First-principles data

GeSi2 (100) surface [#44], film thickness: 7.8 Å, termination: H by LDA → electron affinity χ 3.63 eV
NiCoGeSi [#31] by PBEsol → electronic DOS in a window of about ±0.2 eV centered on the Fermi energy 0.344 states/eV per atom
Mo (110) surface [#229], 8.9 Å slab by PBE → electronic DOS in a window of about ±0.2 eV centered on the Fermi energy 0.954 states/eV per atom
BiSb3O4Br4, 2D form by PET-OMat-S (machine-learned potential) (remark: doubtful: the cell and its end members may not have kept one structure) → ΔE_mix vs. isostructural 2D BiOBr and 2D SbOBr -6.839 meV atom⁻¹